* TaMo, (001) film, about 11 Å thick ({110} on the underlying cubic axes), with Nb for the outermost Ta: HLE17 D(E) averaged from about 0.2 eV below to about 0.2 eV above EF 0.765 states/eV per atom